Computed values

ordered Hf0.5Zr0.5S2, sheet, lattice parameters set to HfTiS4 values by r²SCAN -> ionisation energy 6.47 eV
ordered Hg0.5Zn0.5Se in No. 156 by LDA (remark: doubtful: it includes the strain energy of another functional's geometry) -> enthalpy of formation -0.34 eV atom⁻¹
hafnium ditelluride in No. 164, +2.4% [0001] uniaxial strain by rev-vdW-DF2 -> volume per atom 31.3 Å3/atom
ordered Y3Sc0.5Ga0.5N4 in No. 10 by GGA-PBEsol (remark: doubtful: the gap is so narrow that the bands may be inverted) -> electron band mass 0.18 m0
silica in No. 181, +1.5% [1-100] uniaxial strain by GGA-PBE -> electron band mass 0.52 m0 [observed: SiO2 (amorphous): electron mass = 0.5 m_e (film, tunnelling effective mass, thermally grown thin oxide, Fowler-Nordheim tunnelling)]
TaNb5As6 in P-6m2 by optB88-vdW (remark: doubtful: it includes the strain energy of another functional's geometry) -> enthalpy of formation -0.57 eV atom⁻¹
Ag2Ni3Sn2 in No. 12, biaxially strained by -1.2% in the (001) plane by GGA-PBEsol -> longest Ni–neighbour distance in the first coordination sphere 2.716 angstrom, relative change in the (001) interplanar spacing 1.516 %
CuNbO3 in No. 12 by GGA-PBE -> mass density 4.338 g/cm^3, mean nearest-neighbour distance 1.889 angstrom, unit-cell edge length a 5.427 angstrom, lattice parameter b 9.585 angstrom, c 6.434 angstrom, interaxial angle β in the conventional cell 110.7 °
W3TaS2Se6 in No. 156 by rSCAN -> density of states N(E) averaged over approximately E_F ± 0.4 eV 0.184 states/eV per atom
W3Mn2C in No. 155 by GGA-PBE -> maximum atom-resolved spin moment 2.480 Bohr magnetons
TiVHg in No. 107 by PET-OMat-S (machine-learned potential) -> frequency of the lowest Γ-point optical mode (negative values denote imaginary frequencies) 89.69 cm^-1
AlBNP in P-6m2, on the lattice of GaBNP by r2SCAN+D3(BJ) -> mean nearest-neighbour distance 1.841 angstrom, avg. NN distance at the Al site (3 neighbors) 1.841 angstrom